DFT results

ferroelectric LiNbO3 [R3c], Ba on Li's site by HSE (remark: this method missed its lab check on levels) → zero-phonon line (ZPL) for hole capture at q = 0 4.54 eV, Franck–Condon shift for hole capture at charge 0 0.51 eV, mean phonon energy ħω for hole capture at q = 0 56 meV, lower limit of the Huang-Rhys parameter for hole capture at q = 0 9.2, classical activation barrier to radiationless hole capture at a centre of charge 0 7.96 eV, vertical emission energy for radiative hole capture by the 0 state 4.03 eV
orthorhombic tantalum(V) nitride, Ca atom occupying a Ta lattice site, 4c Wyckoff site, 6 N neighbors, mean distance 2.08 Å by r2SCAN with HSE06 band edges (remark: a lower state may be missing; not converged with the cell's size) → ZPL of the conduction-band-to-defect transition (initial charge state +1) 1.35 eV, Franck–Condon shift for electron capture at charge +1 0.63 eV, avg. phonon energy (e⁻ capture at q = +1) 88 meV, classical barrier for electron capture by multiphonon emission at a center of charge +1 0.20 eV, luminescence band width at 300 K for capture of an electron by the defect with charge +1 0.57 eV